BeZn3S4 (I-42m) / DFT-HSE06 / effective mass of electrons: 0.24 m_0